r2SCAN predicts that diffusion of the Co vacancy along the coincidence interface of Si-terminated CoSi2(111) with Si-terminated 3C-SiC(111) (lattices matched 9:13 by surface cells, in-plane rotation 13.9°, SiC lattice strained to fit by 1.5% and 1.5%) (remark: this method missed its lab check; an idealized interface) has an energy change on moving the defect from bulk CoSi2 to the boundary (negative if energetically favourable) of -0.87 eV.

RPBE+D4 predicts that diffusion of the Si vacancy along the coincidence interface of Si-terminated CoSi2(111) with two sheets of graphene (matched at 3:7 surface cells, rotated by 10.9°, graphene strained by 0.1% and 0.1%) (remark: the same calculation in r2SCAN missed its lab check; an idealized interface; its dispersion energy is unsure) has an energy change on moving the defect from bulk CoSi2 to the boundary (negative if energetically favourable) of -1.10 eV.

RPBE gives diffusion of the Si self-interstitial along the Σ11 (113)[1-10] symmetric tilt grain boundary in fluorite CoSi2 (remark: not checked against measurements; the defect's lowest form includes an antisite, and might come apart) an energy change on moving the defect from bulk CoSi2 to the boundary (negative if energetically favourable) of -0.36 eV.

PBEsol gives diffusion of the Co self-interstitial along the coincidence interface of Si-terminated CoSi2(111) with β-Si3N4(0001) (matched at 4:1 surface cells, rotated by 0°, Si3N4 strained by -1.2% and -1.2%) (remark: the same calculation in r2SCAN missed its lab check; an idealized interface; not relaxed in its magnetic state) an energy change on moving the defect from bulk CoSi2 to the boundary (negative if energetically favourable) of 0.16 eV.

RPBE predicts that diffusion of the Si vacancy along the coincidence interface of Si-terminated CoSi2(111) with Ru(0001) (7:13 surface unit cells, twist angle 5.2°, in-plane strain in Ru of 2% and 2%) (remark: the same calculation in r2SCAN missed its lab check; an idealized interface) has an energy change on moving the defect from bulk CoSi2 to the boundary (negative if energetically favourable) of -0.45 eV.

PBEsol predicts that diffusion of the Co self-interstitial along the coincidence interface of Si-terminated CoSi2(111) with Ti(0001) (7:12 surface unit cells, twist angle 10.9°, in-plane strain in Ti of -2.2% and -2.2%) (remark: the same calculation in r2SCAN missed its lab check; an idealized interface; the defect probably lies lower away from the interface; not relaxed in its magnetic state; the interface was relaxed in a higher electronic state) has an energy change on moving the defect from bulk CoSi2 to the boundary (negative if energetically favourable) of 0.01 eV.

RPBE gives diffusion of the Co self-interstitial along the coincidence interface of Si-terminated CoSi2(111) with Ta-terminated WC-type TaN(0001) (matched at 7:12 surface cells, rotated by 10.9°, TaN strained by -2.2% and -2.2%) (remark: the same calculation in r2SCAN missed its lab check; an idealized interface; may depend on the cell's width) an energy change on moving the defect from bulk CoSi2 to the boundary (negative if energetically favourable) of -0.06 eV.